DFT results

Si3GeO8 [P1, triclinic]
functional: HSE06
highest zone-centre vibration of the computed cell: 1178 cm⁻¹
energy of mixing from SiO2 and GeO2 in the I-4 structure: 7.162 meV/atom